crystal & case & theory & remark & result \\
\hline
methylated amorphous SiO2 (a model of SiOCH), with 2.8 Si-CH3 and 1.4 OH per nm², carrying the product of O-H* + Ru(dmpd)2 → O-Ru(dmpd)* + Hdmpd & reaction Ru(dmpd)* + H2 → RuH* + Hdmpd, 1.45 nm² supercell & r2SCAN+rVV10 & not checked against measurements; a spin crossing wasn't calculated; one patch of a glass that a learned potential made; the precursor's own reaction is doubtful; the slab may have a lower form & E$_{TS}$ − E$_{IS}$, with the adsorbed state as initial state (IS) 0.27 eV; apparent activation energy relative to the separated reactants -0.27 eV \\
pristine Cu(111) & reaction Hf(NMe2)4 → C8H23HfN4* + H* (by C-H scission; Hf(NMe2)4 = tetrakis(dimethylamido)hafnium) at a full inhibitor layer of 1,3-diisopropylimidazol-2-ylidene (bound by IiPr → IiPr*; 1.3 per nm²), 1.48 nm² supercell & r2SCAN+rVV10 & - & atoms-in-molecules (AIM) charge of the reacting Cu atom at the transition state 0.07 e; atoms-in-molecules (AIM) charge of the reacting C atom at the transition state 0.47 e; atoms-in-molecules (AIM) charge of the reacting H atom at the transition state -0.26 e \\
pristine Ru(0001) & reaction [C8H18O3P]H* + Ru(EtCp)2 → [C8H18O3P]Ru(EtCp)* + EtCpH (Ru(EtCp)2 = bis(ethylcyclopentadienyl)ruthenium) at a full inhibitor layer of octylphosphonic acid (bound by OctPO3H2 → PC8H18O3* + ½ H2; 5.7 per nm²), less one molecule per cell,, 1.57 nm² supercell & r2SCAN+rVV10 & an inhibitor lifts off the surface, over an unknown barrier; an unconfirmed saddle; the reference layer relaxed to a lower form & atoms-in-molecules (AIM) charge of the reacting H atom at the transition state 0.48 e; atoms-in-molecules (AIM) charge of the reacting O atom at the transition state -1.43 e; atoms-in-molecules (AIM) charge of the reacting Ru atom at the transition state 0.76 e; atoms-in-molecules (AIM) charge of the reacting C atom at the transition state -0.20 e \\
OH-terminated amorphous HfO$_{2}$ (6.7 OH nm⁻²) & diethylzinc adsorbed, in-plane cell area 1.19 nm², pressure of the gas 10 Pa & transition-state theory on HSE06-D3(BJ)//r2SCAN+rVV10 & not checked against measurements; one patch of a glass that a learned potential made & common logarithm of the fraction of sites occupied by the intact molecule at equilibrium at 250 °C, disregarding reactions -2.5 \\
bare W(110) & reaction Ru(EtCp)2 → C14H17Ru* + H* (by C-H scission; Ru(EtCp)2 = bis(ethylcyclopentadienyl)ruthenium) at a full inhibitor layer of butanethiol (bound by BuSH → C4H9S* + ½ H2; 6.1 per nm²), 1.48 nm² cell, gas at 10 Pa & transition-state theory on r2SCAN+rVV10 & not checked against measurements; from a constrained structure, not a true saddle; with estimated vibrations & Arrhenius activation energy referenced to the adsorbed state at 250 °C 5.56 eV; log10 of the pre-exponential factor for the reaction from the adsorbed state in s⁻¹ at 250 °C 12.6; base-10 logarithm of the unimolecular rate constant from the adsorbed state in s⁻¹ at 250 °C -40.9; log10 γ (γ = reaction probability per collision) at 250 °C -55.9 \\
OH- and NH-terminated β-Si$_{3}$N$_{4}$(0001) (6.0 OH/nm², 6.0 NH/nm²) & reaction O-[C4H12NSi]* + MoCl5 → O-MoCl4* + [C4H12NSi]Cl at a full inhibitor layer of bis(dimethylamino)dimethylsilane (bound by SiMe2(NMe2)2 + H* → SiC4H12N* + C2H7N; 2.0 per nm²), in-plane cell area 1.50 nm², pressure of the gas 10 Pa & transition-state theory on r2SCAN+rVV10 & not checked against measurements; an unconfirmed saddle; the slab has a lower form; with estimated vibrations & log10 of the pre-exponential factor for the reaction from the adsorbed state in s⁻¹ at 400 °C 12.2; base-10 logarithm of the unimolecular rate constant from the adsorbed state in s⁻¹ at 400 °C -14.3 \\
TiN(100) (clean surface) & reaction GaMe3 → GaMe2* + Me* (GaMe3 = trimethylgallium) at a full inhibitor layer of butanethiol (bound by BuSH → C4H9S* + ½ H2; 5.6 per nm²), less one molecule per cell,, in-plane cell area 1.78 nm², pressure of the gas 10 Pa & transition-state theory on rev-vdW-DF2//r2SCAN+rVV10 & not checked against measurements; from a constrained structure, not a true saddle; the inhibitors move aside, over an unknown barrier; the reference layer relaxed to a lower form; with estimated vibrations & base-10 logarithm of the unimolecular rate constant from the adsorbed state in s⁻¹ at 250 °C -1.1 \\
Si(100)-(2×1), with one OH and one H on each dimer, and every OH on the same side of the row & methoxo(methyl)bis(methylcyclopentadienyl)hafnium adsorbed, 1.18 nm² cell, gas at 10 Pa & transition-state theory on HSE06-D3(BJ)//r2SCAN+rVV10 & not checked against measurements & common logarithm of the fraction of sites occupied by the intact molecule at equilibrium at 250 °C, disregarding reactions -6.4 \\
a-MoO$_{3}$ with 4.1 OH/nm² (Mo native oxide model) & tricarbonyl(trimethylenemethane)ruthenium adsorbed on a full inhibitor layer of pyridine (bound by pyridine → C5H4N* + H*; 2.0 per nm²), in-plane cell area 1.46 nm², pressure of the gas 10 Pa & transition-state theory on HSE06-D3(BJ)//r2SCAN+rVV10 & not checked against measurements; a structure isn't fully relaxed; one patch of a glass that a learned potential made; with estimated vibrations & common logarithm of the fraction of sites occupied by the intact molecule at equilibrium at 250 °C, disregarding reactions -5.3 \\
clean a-Al$_{2}$O$_{3}$ surface & bis(ethylcyclopentadienyl)ruthenium adsorbed on a full inhibitor layer of aniline (bound by aniline → C6H6N* + H*; 2.7 per nm²), 1.11 nm² supercell & r2SCAN+rVV10 & not checked against measurements; one patch of a glass that a learned potential made & energy of molecular adsorption, with negative values meaning bound -1.31 eV \\
amorphous RuO$_{2}$ film on Ru(0001) bearing 3.8 OH/nm² (model of the native oxide on Ru) & reaction O-H* + HfCp(OMe)3 → O-Hf(C5H5)(OMe)2* + MeOH (HfCp(OMe)3 = (cyclopentadienyl)trimethoxohafnium), in-plane cell area 1.57 nm², pressure of the gas 10 Pa & transition-state theory on optB88-vdW//r2SCAN+rVV10 & r2SCAN+rVV10 missed its lab check on sticking probabilities; a by-product's leaving isn't counted; a structure isn't fully relaxed; assumes that the by-product leaves before the product settles; includes a change of the surface's moments; includes a rearrangement of the surface; its electronic state is in doubt; no saddle was found; one patch of a glass that a learned potential made; the path is probably at a poor site; with estimated vibrations & base-10 logarithm of the per-site net rate in s⁻¹ at 150 °C, assuming no competing reactions -1.2; base-10 logarithm of the per-site net rate in s⁻¹ at 250 °C, assuming no competing reactions 2.3; base-10 logarithm of the per-site net rate in s⁻¹ at 350 °C, assuming no competing reactions 3.5; base-10 logarithm of the per-site net rate in s⁻¹ at 450 °C, assuming no competing reactions 2.8 \\